Formula & Symmetry & System & Functional & Remark & Result \\
\hline
α-Al$_{2}$O$_{3}$ & R-3c & Mg$_\text{Al}$-H$_\text{i}$ associate, charge +1, spin 1/2, about C1 symmetry, nucleus: H with 1 O at 0.99 Å, part of the defect, 2.35 Å from the atom with the most spin & DD-PBE0 on HSE06 geometries & this charge is never the stable one & A$_{iso}$(¹H) 0.29 MHz; ¹H dipolar hyperfine coupling T (A∥ = a$_{iso}$ + 2T) 4.85 MHz; net unpaired spin inside the atomic Voronoi polyhedron 0.000 electrons \\
quartz (SiO$_{2}$) & P3$_{2}$21 & F$_\text{O}$-H$_\text{i}$ associate, charge +1, spin 1/2, about C1 symmetry, nucleus: H with 1 Si at 1.98 Å and 2 O at 2.25 to 2.27 Å, part of the defect and with the most spin & PBEsol on HSE06 geometries & this charge is never the stable one & A$_{iso}$(¹H) 1223 MHz; ¹H dipolar hyperfine coupling T (A∥ = a$_{iso}$ + 2T) 6.99 MHz; net unpaired spin inside the atomic Voronoi polyhedron 0.704 electrons \\
diamond cubic Si & Fd-3m & Pd on Si's site next to interstitial H, charge 0, spin 1/2, about C1 symmetry, nucleus: H with 1 Pd at 1.66 Å and 1 Si at 1.70 Å, part of the defect, 2.57 Å from the atom with the most spin & HSE06 & - & A$_{iso}$(¹H) -19.1 MHz; ¹H dipolar hyperfine coupling T (A∥ = a$_{iso}$ + 2T) -2.94 MHz; net unpaired spin inside the atomic Voronoi polyhedron 0.023 electrons; s-projected spin magnetization within the atom's PAW sphere -0.005 electrons; site-projected net spin of p character (PAW sphere) 0.001 electrons \\
cubic GaAs & - & V$_\text{As}$-H$_\text{i}$ associate, charge +1, spin 1/2, about Cs symmetry, nucleus: H with 1 Ga at 1.60 Å, part of the defect, 2.79 Å from the atom with the most spin & r²SCAN on HSE06 geometries & this charge is never the stable one & A$_{iso}$(¹H) 25.9 MHz; ¹H dipolar hyperfine coupling T (A∥ = a$_{iso}$ + 2T) 5.24 MHz; net unpaired spin inside the atomic Voronoi polyhedron 0.090 electrons \\